With derived from a search for surface states (r2SCAN+rVV10), we obtain for CuMgInTe3 (space group Cm) (remark: may differ on a face or cut of like energy) a surface-to-bulk band gap ratio (semilocal DFT) of 100 %.
Calculations on GaInAg₂Te₂Se₂ (space group C2) with HSE06 yield a theoretical band gap of 1.12 eV.
Calculations on Sn₂₄BePb₇Te₃₂ (space group R3m) with HSEsol yield a magnetic moment per atom of 0.00 μB per atom.
With r2SCAN, we obtain for the (021) Zn₇CdO₈ surface (space group Cm) a γ_surf of 1.04 J/m^2.
With r2SCAN, we obtain for CoFe₄V (space group P4/mmm) an E_form of the lowest-energy stoichiometric antisite pair of 0.08 eV.
With r2SCAN+U, we obtain for the (010) surface of MgV2O5 (space group Cmcm) (on: cation) a CO adsorption energy at a metal or metalloid cation site of -0.65 eV, a H₂O adsorption energy at a metal or metalloid cation site of -1.70 eV and a relative energy of adsorption ΔEad(CO) − ΔEad(H₂O) at a surface metal or metalloid ion of 1.04 eV.
Calculations on GaBi₇Ag₈K₈Cl₄₀ (space group P1̄) with HSEsol yield a theoretical band gap of 3.56 eV.
Calculations on BiNiZr (space group F4̄3m) with r2SCAN+rVV10 yield a magnetic moment per atom of 0.00 μB per atom.